[DD-PBE0] one H sitting in an O vacancy of amorphous In-W oxide having In:W = 5:1 (remark: a learned potential made the glass; not checked against measurements): site-to-site variation (standard deviation) of the reaction energy per H, vacancy (q = 0) filled from H2 gas to give the filled vacancy (q = +1), Fermi level at CBM = 1.04 eV
[HSE06] one H sitting in an O vacancy of amorphous Ga-Sn oxide having Ga:Sn = 1:1 (remark: a learned potential made the glass; not checked against measurements): site-to-site variation (standard deviation) of the reaction energy per H, vacancy (q = 0) filled from H2 gas to give the filled vacancy (q = +1), Fermi level at CBM = 0.55 eV, site-to-site variation (standard deviation) of the reaction energy per H, vacancy (q = +2) filled from H2 gas to give the filled vacancy (q = +1), Fermi level at CBM = 0.66 eV